Computed values

thermal ALD of Mo on Mo(110) from Mo(C6H6)2, then H2, doses: 10 Pa for 2 s then 100 Pa for 10 s, with 5 s purges by a mean-field microkinetic model on RPBE//rev-vdW-DF2 (worse than guessing on published processes) (remark: this model missed its lab check; the model has no sink for the precursor's carbon, so any that stays limits growth; unlimited, CVD-like growth from an endless supply of gas, with solid Mo2C favoured) => net Mo deposition per ALD cycle at 100 °C 5.0 atoms/nm²